First-principles data

monoclinic HfO2(-111) hydroxylated to 2.3 bridged and 2.3 terminal OH groups/nm², C atom (in C12H14Hf; bonded to 3 H and C; 2.4 Å above the adsorbate-free surface's top heavy atom) of the adsorbed product of the step O-H* + O-Hf(MeCp)2(OMe)* → (O)2Hf(MeCp)2* + MeOH (earlier: Hf(MeCp)2Me(OMe) binds at O-H and loses Me as CH4), coverage 0.76 per nm²; r2SCAN ΔSCF on r2SCAN+rVV10 geometries (remark: its lab check passed, but had no case like this; the product may have lower forms); core-level C 1s binding energy (from the vacuum level of the adsorbate-free surface, calibrated to one measured line): 290.17 eV
dehydrated a-SiO2 surface carrying free OH groups (1.4 per nm²) alongside strained, exposed Si atoms, C atom (in C5H7O2; bonded to H and 2 C) of reacted acetylacetone (enol) (split into C5H7O2 (on Si) and H (on O)), coverage 0.69 per nm²; PBEsol ΔSCF on r2SCAN+rVV10 geometries (remark: its lab check passed, but had no case like this; one small patch, and a learned potential made the glass; the surface is metastable, as it has a lower form; other products may be lower); core-level C 1s binding energy (from the vacuum level of the adsorbate-free surface, calibrated to one measured line): 290.97 eV
clean (0001)-oriented α-Al2O3 surface, C atom (in C2H5; bonded to 2 H and C, and to Al of the surface) of reacted ZnEt2 (split into C2H5Zn (on O) and C2H5 (on Al)), coverage 0.73 per nm²; r2SCAN ΔSCF on r2SCAN+rVV10 geometries (remark: its lab check passed, but had no case like this; other products may be lower); core-level C 1s binding energy (from the vacuum level of the adsorbate-free surface, calibrated to one measured line): 287.74 eV
clean Ru(0001) surface, C atom (bonded to H, 2 C and Zr; one of 5 alike) of intact adsorbed ZrCp(NMe2)3, coverage 0.99 per nm²; PBEsol ΔSCF on r2SCAN+rVV10 geometries (remark: its lab check passed, but had no case like this; the hole is probably overscreened in this small cell; a charge-transfer final state, so the main line may lie higher); core-level C 1s binding energy (from the Fermi level, calibrated to one measured line): 285.13 eV
clean Si(100)-p(2×2) surface with asymmetric dimers, C atom (bonded to O and W; C-O 1.14 Å, C-W 2.10 Å; one of 2 alike) of intact adsorbed W(CO)6, coverage 0.85 per nm²; r2SCAN ΔSCF on r2SCAN+rVV10 geometries (remark: its lab check passed, but had no case like this; at best metastable, as a reacted form is lower; less sure, as electrons probably drifted into a level that the hole pulls down); core-level C 1s binding energy (from the vacuum level of the adsorbate-free surface, calibrated to one measured line): 292.43 eV
0.25 ML O(fcc)/Ir(111)-(2×2), C atom (bonded to H, 2 C and Pt, and to Ir of the surface) of intact adsorbed Pt(MeCp)Me3, coverage 0.98 per nm²; r2SCAN ΔSCF on r2SCAN+rVV10 geometries (remark: its lab check passed, but had no case like this); core-level C 1s binding energy (from the Fermi level, calibrated to one measured line): 284.38 eV
clean Mo(110) surface, C atom (bonded to F and 2 C, and to Mo of the surface) of intact adsorbed hexafluorobutadiene, coverage 0.89 per nm²; PBEsol ΔSCF on r2SCAN+rVV10 geometries (remark: its lab check passed, but had no case like this; at best metastable, as a reacted form is lower); core-level C 1s binding energy (from the Fermi level, calibrated to one measured line): 286.09 eV
gaseous (diisopropylamino)silane (SiH3(NiPr2)), C atom (bonded to H, N and 2 C; one of 2 alike), isolated molecule; HSE06 ΔSCF on r2SCAN+rVV10 geometries; core-level C 1s binding energy (from the vacuum level, calibrated to one measured line): 291.37 eV; core-level C 1s binding-energy shift (relative to C bonded to 4 H in gaseous CH4): 0.53 eV
clean Pt(111) surface, C atom (in C3H9Si; bonded to 3 H and Si; one of 3 alike) of the adsorbed product of the step SiMe3(NMe2) → SiMe3* + NMe2*, coverage 0.94 per nm²; PBEsol ΔSCF on r2SCAN+rVV10 geometries (remark: its lab check passed, but had no case like this; the program warned about the relaxation's electronic state; the product may have lower forms); core-level C 1s binding energy (from the Fermi level, calibrated to one measured line): 283.13 eV
TiN(111) with a mixed O/OH termination (O:OH = 2:1) filling all sites of the next N layer, C atom (in C4H12N, which has no bond to the surface; bonded to 2 H, N and C) of reacted BuNH2 (turned into C4H12N (with H from the slab, with no bond to the surface)), coverage 1.08 per nm²; PBEsol ΔSCF on r2SCAN+rVV10 geometries (remark: its lab check passed, but had no case like this; an idealized termination; other products may be lower; a charge-transfer final state, so the main line may lie higher); core-level C 1s binding energy (from the Fermi level, calibrated to one measured line): 287.97 eV
gaseous (cyclopentadienyl)tris(dimethylamido)titanium (TiCp(NMe2)3), C atom (bonded to H, 2 C and Ti; one of 5 alike), isolated molecule; PBEsol ΔSCF on r2SCAN+rVV10 geometries; core-level C 1s binding energy (from the vacuum level, calibrated to one measured line): 289.80 eV; core-level C 1s binding-energy shift (relative to C bonded to 4 H in gaseous CH4): -1.04 eV